Computed values

## tetragonal NbInMg2N4(102) surface (space group I-42m, no. 121)
r²SCAN+rVV10 results
ionization potential: 4.08 eV

## AgAlTe2 (space group I-42d), (110) surface
r²SCAN+rVV10 results
ionization potential: 5.63 eV

## hexagonal GaHoO3(11-20) surface (space group P63cm, no. 185)
DFT (r2SCAN) results
remark: 4f levels left out
ionization potential: 6.19 eV

## monoclinic LiVO4H2(100) surface (space group C2/c, no. 15)
r²SCAN+rVV10 results
ionization potential: 6.41 eV

## tetragonal ordered In0.2Ga0.8N(120) surface (space group I-4, no. 82)
DFT (r2SCAN) results
ionization potential: 5.74 eV

## monoclinic ThTl2Te3(001) surface (space group C2/m, no. 12)
r²SCAN+rVV10 results
ionization potential: 4.40 eV

## trigonal Zr2LiN3(0001) surface (space group P-3m1, no. 164)
DFT (r2SCAN) results
ionization potential: 3.55 eV

## orthorhombic ordered Mg0.5Cd0.5Ta2O6(010) surface (space group Cmmm, no. 65)
DFT (r2SCAN) results
ionization potential: 7.78 eV